Simulation summary

As2GaIn in Cm, No. 8; DFT (LDA); mixing energy relative to InAs and GaAs in the P63mc structure: 8.430 meV/atom